First-principles data

Task: estimate the r2SCAN ΔSCF on r2SCAN+rVV10 geometries result for a surface Ru atom (bonded to 6 Al and 4 Ru, and to 2 C of the adsorbate; 0.2 Å above the adsorbate-free surface's top heavy atom; one of 2 alike) beside intact adsorbed aniline on bare (110) face of RuAl (adsorbed at a surface density of 1.00 × 10¹⁴ per cm²) (remark: its lab check passed, but had no case like this).
Answer: XPS chemical shift of Ru 3d5/2 from the substrate component 0.21 eV, Ru 3d5/2 CLS in the initial-state approximation, relative to the substrate peak 0.21 eV and final-state contribution to the Ru 3d5/2 core-level shift relative to the substrate peak 0.00 eV